crystal & functional & density [g/cm³] & energy above competing phases [meV/atom] & cohesive energy [eV/atom] \\
\hline
stillwellite-type BaBPO$_{5}$ & r²SCAN & 4.19 & -21 & 6.11 \\